Formula, Space group, Method, Result
lanthanum scandium silicide LaSc3Si3, R3c, r2SCAN meta-GGA, calculated bandgap 0.00 eV
nickel germanide NiGe6, R-3m, r2SCAN meta-GGA, formation enthalpy 0.03 eV per atom